First-principles data

## Ta at the Σ17 [001] (530) STGB in Mo (bcc), GB solute coverage = 1.15 atoms nm⁻²
DFT-PBEsol results
remark: the same calculation in r2SCAN missed its lab check
segregation energy from its most stable site in bulk Mo (negative if bound) (most stable site): -0.08 eV